Computed values

NaPa2Rb3Te6 in C2/m; r2SCAN+rVV10; average Bader charge of Rb: 0.78 e; average Bader charge of Na: 0.86 e; average Bader charge of Pa: 1.94 e; average Bader charge of Te: -1.18 e
Pt2ZnGa4 in R-3m; r2SCAN meta-GGA; average Bader charge of Pt: -1.32 e; average Bader charge of Zn: 0.30 e; average Bader charge of Ga: 0.58 e
LiCrAl6 in P4/mmm; r2SCAN meta-GGA; average Bader charge of Li: 0.85 e; average Bader charge of Cr: -0.10 e; average Bader charge of Al: -0.12 e
AcO8Sr3V2 in C2; r2SCAN+U; average Bader charge of Sr: 1.59 e; average Bader charge of Ac: 2.22 e; average Bader charge of V: 2.05 e; average Bader charge of O: -1.39 e